Computed values

LiSm₂OsO₆ in P2₁/c / r2SCAN / zz component of the Li electric-field-gradient tensor in its principal axis system -0.077 ×10²¹ V/m² / Li-site field-gradient asymmetry parameter 0.64 / Li quadrupolar coupling magnitude 0.074 MHz / highest-frequency Li NQR line 0.040 MHz